First-principles data

## D019 MoCo₃ [P6₃/mmc], point defect Zn_Co, 1 in 18
SevenNet-l3i5 (machine-learned potential) results
substitutional energy: 0.4 eV

## CeRu₂P₂ [I4/mmm], point defect Se_P, 1 in 10
DFT-HSE06 results
substitutional energy: 1.7 eV

## Ti3Pt [Pm-3n], Ca substituting for Ti, 1 in 24
DFT-HSE06 results
substitutional energy: 2.9 eV

## AgP2BiS6 [P-1], Se substituting for S (site 2 of 6), 1 in 24
MACE-MPA-0 (machine-learned potential) results
substitutional energy: 0.2 eV

## zinc-blende BeSe [F-43m], I substituting for Se, 1 in 27
PET-OMat-S (machine-learned potential) results
substitutional energy: 1.9 eV

## B1 lead(II) selenide, point defect Pd_Pb, 1 in 16
DFT-r2SCAN results
remark: doubtful
substitutional energy: 2.2 eV

## L11 PtCu [R3̄m], point defect Li_Pt, 1 in 16
r²SCAN+SOC results
remark: doubtful: it includes the strain energy of another functional's geometry
substitutional energy: -0.1 eV

## Ca₂Au₃InGa₄ [P4̄m2], point defect Al_In, 1 in 4
MACE-MPA-0 (machine-learned potential) results
substitutional energy: -0.3 eV

## NiAs-type SnCu [P6₃/mmc], point defect Ga_Cu, 1 in 16
DFT-r2SCAN results
substitutional energy: 0.3 eV

## IrAlF₆ [R3̄], point defect Rh_Ir, 1 in 4
DFT (LDA) results
remark: doubtful: it includes the strain energy of another functional's geometry
substitutional energy: -1.0 eV

## ZrMoN₂ [P6̄m2], point defect S_N (next to 3 Mo and 2 Zr), 1 in 16
PET-MAD-S 1.6 (machine-learned potential) results
substitutional energy: 0.3 eV

## Hf4SeS [P-6m2], Mo substituting for Hf (3-fold site), 1 in 16
DFT-r2SCAN results
substitutional energy: 2.3 eV

## CsKPdH₄ [I4̄m2], point defect Sr_Cs, 1 in 4
MACE-MPA-0 (machine-learned potential) results
substitutional energy: -1.3 eV

## In₈P₇As [Pmmm], point defect Ge_In (site 1 of 4), 1 in 16
MACE-MPA-0 (machine-learned potential) results
substitutional energy: 0.3 eV

## Ca6PdSb2 [P-62m], Bi substituting for Sb, 1 in 6
DFT (LDA) results
remark: doubtful: it includes the strain energy of another functional's geometry
substitutional energy: 0.4 eV

## CuAu-type NbIr, point defect Cd_Nb, 1 in 16
DFT (LDA) results
remark: doubtful: it includes the strain energy of another functional's geometry
substitutional energy: 1.6 eV

## YRhPdIn [F4̄3m], point defect Ir_Rh, 1 in 8
DFT-r2SCAN results
substitutional energy: 0.3 eV

## rock salt magnesium selenide [Fm3̄m], point defect Be_Mg, 1 in 27
PET-MAD-S 1.6 (machine-learned potential) results
substitutional energy: 2.3 eV

## Zr₆FeSb₂ [P31m], point defect Sc_Zr (14-fold site), 1 in 18
DFT-HSE06 results
substitutional energy: 0.1 eV

## TiMoSe₃Te [P3m1], point defect P_Se (site 2 of 3), 1 in 12
DFT (LDA) results
remark: doubtful: it includes the strain energy of another functional's geometry
substitutional energy: 1.0 eV

## CsCo₂Se₂ [I4/mmm], point defect Te_Se, 1 in 10
DFT-HSE06 results
remark: doubtful: it includes the strain energy of another functional's geometry
substitutional energy: 0.4 eV

## Bi₂Sn₃As₆ [Cm], point defect In_Sn (site 1 of 3), 1 in 9
PET-OMAD-S (machine-learned potential) results
substitutional energy: 0.0 eV

## Ba₂LaRuO₆ [P1̄], point defect Sc_Ba, 1 in 6
PET-OMat-S+D3(BJ) (machine-learned potential) results
remark: not the ground state
substitutional energy: 0.1 eV

## Ba₄Ti₃O₁₀ [Fmm2], point defect P_O (site 2 of 4), 1 in 20
r²SCAN+rVV10 results
remark: doubtful: it includes the strain energy of another functional's geometry
substitutional energy: 5.9 eV

## monoclinic Cu₂SiS₃ [Cc], point defect Ag_Si, 1 in 6
DFT-r2SCAN results
substitutional energy: 2.1 eV

## gamma-nickel, point defect Ga_Ni, 1 in 27
TM results
remark: doubtful: it includes the strain energy of another functional's geometry
substitutional energy: -1.2 eV

## YAsO [Cm], point defect F_O, 1 in 10
DFT-HSE06 results
remark: doubtful: it includes the strain energy of another functional's geometry
substitutional energy: 0.0 eV

## SrThBr6, S substituting for Br (next to 2 Th) in a sheet, 1 in 24
PET-OMat-S (machine-learned potential) results
substitutional energy: 1.3 eV

## WVS₄ [P3̄m1], point defect Sc_V, 1 in 6
HSE06+D3(BJ) results
substitutional energy: 0.0 eV

## CdGePAs [Cc], point defect S_P, 1 in 8
DFT-HSE06 results
remark: doubtful: it includes the strain energy of another functional's geometry
substitutional energy: 0.5 eV

## YZr3N4 [Pm-3m], Sc substituting for Zr, 1 in 12
BEEF-vdW results
remark: doubtful
substitutional energy: -0.4 eV

## Li₂CoGeS₄ [Pc], point defect As_S (site 1 of 4), 1 in 16
DFT-r2SCAN results
substitutional energy: 2.4 eV